orthorhombic SrAuGa2Sn (Imm2) was studied in DFT-PBEsol (remark: without LO-TO splitting), where its ω_max(Γ) equals 211 cm-1.